Nb₂W₃ (R3̄m) / PBEsol+DMFT / largest lasting moment of a d shell in the paramagnet 0.059 μB / largest instantaneous moment of a d shell 1.705 μB / mass enhancement of the quasiparticles 1.037